Simulation summary

With PBE+D3(BJ), we obtain for a 2D slab of monoclinic BiSbSeTe2 (C2/m) (layer number N = 1) an ionization potential of 5.1 eV. Calculations on orthorhombic In3PSb2(010) (Imm2) (6.7 Å thick) with LDA yield an ionization potential of 4.9 eV.